formula; space group; case; method; remark; result
amorphous HfO2 on amorphous InGaZn4O7; -; "Hf atom (bonded to 8 O at 2.03 to 2.75 Å; 3.7 Å into the amorphous HfO2 from the interface) in a stack"; PBEsol ΔSCF on HSE06 geometries; "atoms' shifts narrowly missed their lab check; one small model of the interface; the frozen core made Hf's shifts 21% too large in test molecules"; "ΔBE(Hf 4f) vs. the amorphous HfO2 interior mean 0.31 eV; initial-state ΔBE(Hf 4f) vs. mean line in the a-HfO2 interior 0.35 eV; final-state (relaxation) component of the Hf 4f chemical shift referenced to the mean peak position inside the amorphous HfO2 -0.04 eV"
HZO (HfZrO4); Pc, No. 7; Si-vacancy pair (SiHf–VO), polar orthorhombic phase, Hf and Zr in alternate (001) planes, charge +2, on the O site with 2 Hf at 2.04 to 2.14 Å and 1 Zr at 2.17 Å, atom: Hf with 6 O at 2.05 to 2.17 Å, 2.3 Å from the defect; PBEsol ΔSCF on r2SCAN geometries; "such values missed their lab check, which had only other elements; the frozen core may make Hf's shifts 10 to 20% too large"; Hf 4f core-electron binding energy shift (ΔCEBE) relative to the pristine lattice 0.45 eV